Simulation summary

Crystal	Symmetry	Case	Functional	Remark	EA [eV]	experiment
BiSb5Se6Te3	-	sheet	hybrid DFT (HSE06)	-	4.71	-
trigonal dilithium hexafluorozirconate (Li₂ZrF₆)	P-31m, trigonal	(10-10)-oriented surface, 4.3-Å-thick slab	DFT (LDA)	-	2.06	-
Bi1 C2 V1	-	2D form	HSEsol	doubtful	5.30	-
θ-aluminum(III) oxide	-	(100)-oriented surface, 11.6-Å-thick slab	PBE0@PBE	-	1.88	Al2O3 (phase not stated): electron affinity = 1 eV
scandium(III) nitride (ScN)	-	film, in (001) orientation,, approximately 11 Å thick, with In on the outermost Sc sites	DFT-PBEsol	-	3.93	-
wurtzite ZnS	P63mc	(10-10) surface, 6.6 Å film	DFT (LDA)	-	3.59	ZnS (phase not stated): electron affinity = 3.9 eV (300 K)
In3Ga5Se8	Cm	sheet, 1 layer	PBE+D3	-	3.93	-
zinc-blende GaAs	F-43m	(110) surface, 16.1 Å film	DFT (r2SCAN)	-	3.96	electron affinity = 4.07 eV (single crystal, (110) face, photoelectric threshold minus gap)
tetragonal ordered GaP₀.₅As₀.₅	P-4m2, tetragonal	(100)-oriented surface, 9.8-Å-thick slab	HSE06@PBE	-	4.04	-
monoclinic ordered In₀.₇₅Ga₀.₂₅P	Cm, monoclinic	(010)-oriented surface, 4.1-Å-thick slab	DFT (r2SCAN)	-	3.54	-
BAs	P63/mmc	sheet, 3 layers	hybrid DFT (HSE06)	-	4.84	-
monoclinic ordered Mg₀.₇₅Zn₀.₂₅O	C2/m, monoclinic	(010)-oriented surface, 7.6-Å-thick slab	HSE06+D3(BJ)	-	2.91	-
diamond cubic Si	Fd-3m	(001) surface, 20.4 Å film, hydrogen-capped	DFT (LDA)	-	4.21	-
boron monophosphide (BP)	-	film, in (110) orientation,, approximately 10 Å thick, with As on the outermost P sites	DFT-PBE	-	4.50	-
monoclinic Be4 Mg2 N1 P3	Cm, monoclinic	(010)-oriented surface, 5.3-Å-thick slab	DFT-PBEsol	-	4.21	-
trigonal Ga1 N3 Sc2	P-3m1, trigonal	(10-10)-oriented surface, 10.9-Å-thick slab	DFT-PBE	-	3.25	-
trigonal ordered Cd₀.₅Hg₀.₅Se	P3m1, trigonal	(11-20)-oriented surface, 6.5-Å-thick slab	DFT-PBEsol	-	4.30	-
orthorhombic Pb3 Se1 Te2	Immm, orthorhombic	(001)-oriented surface, 20.1-Å-thick slab	DFT-PBE	-	4.26	-
monoclinic Ge2 Si1	C2/c, monoclinic	(001)-oriented surface, H-terminated 16.2 Å slab	DFT-PBEsol	-	3.74	-
wurtzite InAs	P63mc	(10-10) surface, 7.6 Å film	RPBE	-	3.81	InAs (cubic, F-43m): electron affinity = 4.9 eV
monoclinic ordered Sn₀.₅Ge₀.₅S₂	P2/m, monoclinic	2D form, 2-layer slab	DFT (LDA)	-	5.93	-
gamma-gallium monoselenide	-	2D form, 3-layer slab	r2SCAN+D3(BJ)	doubtful	3.88	GaSe (phase not stated): electron affinity = 3.35 eV
monoclinic ordered GeS₀.₇₅Se₁.₂₅	C2, monoclinic	(100)-oriented surface, 10.2-Å-thick slab	PBE0@PBE	-	3.78	-
SrCaPBr	P4/mmm	(110) surface, 9.2 Å film	DFT-PBE	-	2.48	-
Ga3AlN2P2	Cm	(010) surface, 3.5 Å film	HSE06@PBE	-	3.00	-
Tl3AsSe2S	Cm	(010) surface, 14.4 Å film	DFT-PBE	-	3.47	-
YAlO3	R-3c	(11-20) surface, 8.0 Å film	DFT-PBEsol	-	2.47	-
rock-salt AgCl	Fm-3m	(001) surface, 16.6 Å film	DFT-PBEsol	-	4.67	AgCl (Fm-3m): electron affinity = 3 eV
rhombohedral Sb2 Se2 Te1	R3m, rhombohedral	2D form, 3-layer slab	PBE0@PBE	doubtful: the step to a band edge, which was taken from another method's bands, may not hold here	5.13	-
orthorhombic Hf1 O4 Sn1	Cmmm, orthorhombic	(100)-oriented surface, 13.6-Å-thick slab	HSE06@PBE	-	5.62	-
monoclinic Al1 B1 N2	Cm, monoclinic	(010)-oriented surface, 5.3-Å-thick slab	DFT-PBEsol	-	3.15	-
rhombohedral ordered Sc₀.₅In₀.₅N	R-3m, rhombohedral	(11-20)-oriented surface, 6.5-Å-thick slab	DFT (LDA)	-	4.63	-